Calculated properties

Formula & Space group & System & expt. & Theory & Result \\
\hline
ScWTcOs & Pmma & - & - & DFT-r2SCAN & magnetic moment per atom 0.0 μ_B/atom \\
rhombohedral MgSb2Te4 & R-3m, #166 & - & - & rev-vdW-DF2 & average volume per atom 31 A^3/atom \\
trigonal CaZn2N2 & P-3m1, #164 & - & - & DFT-r2SCAN & average electron effective mass 0.17 m0 \\
rhombohedral InS & R3m, #160 & - & InS (Pnnm): formation enthalpy -138.1 kJ/mol, or -0.7157 eV/atom (298.15 K) & r2SCAN+rVV10 & enthalpy of formation -0.7 eV atom⁻¹ \\
cubic SrCaAu2 & Fm-3m, #225 & - & - & DFT-PBEsol & average volume per atom 25 A^3/atom \\
trigonal CsLiRe2O8 & P-3m1, #164 & - & - & DFT-r2SCAN & enthalpy of formation -2.0 eV atom⁻¹ \\
cubic Li2CuAl & F-43m, #216 & - & - & DFT-r2SCAN & theoretical E_g 0.0 eV \\
Si(OH)2F2 & P21/c & - & - & DFT-r2SCAN & average volume per atom 8 A^3/atom \\
hexagonal Y3H2 & P63/mmc, #194 & - & - & r2SCAN+rVV10 & average volume per atom 20 A^3/atom \\
rhombohedral CaTi4CN4 & R-3m, #166 & - & - & DFT-r2SCAN & average volume per atom 10 A^3/atom \\
NO2Cl & P21 & - & - & DFT-r2SCAN & V_zz(Cl) 42.83 10²¹ V/m²; asymmetry parameter of the electric field gradient at the chlorine site 0.12; ³⁵Cl NQR frequency 42.40 MHz; ³⁵Cl nuclear quadrupole coupling constant 84.60 MHz \\
BaSn2Te2S & Pm & gap: HSE06, wavelength: 589, thickness: 500 & - & r2SCAN with independent particles and HSE06's gap, at long wavelengths & n(0) (IPA) 4.35; long-wavelength birefringence in the independent-particle approximation 1.289 \\